According to DFT-r2SCAN, an O atom (bonded to 2 Ga and 2 Zn; 3.39 Å from the defect) at an O vacancy holding one H (charge +1; as H on metal; the missing O was bonded to 2 In and 1 Ga; nearest metals Ga at 1.8 Å, In at 2.0 Å, In at 2.4 Å, Zn at 3.2 Å and Zn at 3.3 Å) in a-InGaZnO4 (cooling rate 3 K/ps) (remark: such values missed their lab check; a learned potential made the glass) has a ¹⁷O NMR quadrupolar coupling parameter C_Q of 3.23 MHz and an asymmetry parameter of the nuclear quadrupole interaction of 0.59.
According to HSE06 on r2SCAN geometries, an O atom (bonded to 2 In and 2 Zn; 2.96 Å from the defect) at interstitial H (charge -1; as a hydroxyl; nearest metals Zn at 2.3 Å, Zn at 2.5 Å, Zn at 2.6 Å, In at 2.7 Å and Zn at 3.0 Å) in amorphous In-Zn oxide (In:Zn = 1:3) (remark: such values missed their lab check; a learned potential made the glass; it may ionize in a larger cell; metals trap two of the electrons, and in HSE06 such forms are almost never as stable as charge +1) has a ¹⁷O NMR quadrupolar coupling parameter C_Q of 1.50 MHz.
At the DFT-r2SCAN level, an O atom (bonded to 3 Zn at 1.83 to 1.92 Å) in amorphous In-Ga-Zn-O (In:Ga:Zn = 1:1:2) (defect-free, melt-quenched sample 1) (remark: such values missed their lab check; a learned potential made the glass) shows a ¹⁷O NMR quadrupolar coupling parameter C_Q of 4.55 MHz and an asymmetry parameter of the nuclear quadrupole interaction of 0.18.